When Nb4OTe9I4 (space group #15) is calculated with r²SCAN+rVV10 shifted to the HSE06 gap, the long-wavelength index of refraction is 3.19, the clamped-ion dielectric permittivity ε(∞) is 10.2, the index of refraction at 589 nm is 3.99, the long-wavelength Δn is 0.313, the Δn at 589 nm is 0.948 and the direct-transition absorption onset at α = 1 × 10⁴ cm⁻¹ is 1.29 eV.
We ran r2SCAN on YZrAl4 (space group #216) and found that its mean Y Bader volume is 16.0 Å³, its mean Zr Bader volume is 18.8 Å³ and its mean Al Bader volume is 19.5 Å³.
We ran r²SCAN shifted to the HSE06 gap + SOC on Cs4K2BiP (space group #187) and found that its index of refraction at 589 nm for light polarized perpendicular to the c-axis is 1.89 and its c-axis refractive index at 589 nm is 2.22.
We ran r2SCAN on MgPd6Cu (space group #123) and found that its plasma energy is 5.91 eV, its rms band velocity at the Fermi level is 4.27 ×10⁵ m/s and its bulk resistivity × electron mean free path is 7.44 ×10⁻¹⁶ Ω m².